DFT results

According to DFT (r2SCAN), Ni on the Si site at the (113) twin boundary in C54 TiSi2 (substituting on the most compressed Si site, one solute atom per 0.72 nm², with a the shortest axis and c the longest) (remark: not checked against measurements) has a segregation energy relative to a substitutional site in bulk TiSi2 (negative = favorable segregation) of -1.15 eV. At the DFT (r2SCAN) level, Cl substituting for Si at the metastable form of the coincidence interface of C54 TiSi2(001) with N-terminated TiN(111) (substituting on the most compressed Si site, one solute atom per 1.38 nm², matched at 7:19 surface cells, rotated by 4.2°, TiN strained by -3.1% and -3.6%, with a the shortest axis and c the longest) (remark: not checked against measurements; an idealized interface, with no sites tried inside the TiN; the clean interface may be only metastable; the solute relaxes over 1 Å off that site) shows a segregation energy relative to a substitutional site in bulk TiSi2 (negative = favorable segregation) of -0.31 eV.